First-principles data

Compound; Symmetry; System; Method; Remark; E − E(P1 order, 100% unlike pairs) [meV atom⁻¹]
MgGaAlSe2TeS; P1; P1 order with 67% unlike pairs; mBEEF; doubtful: it includes the strain energy of another functional's geometry; 2.077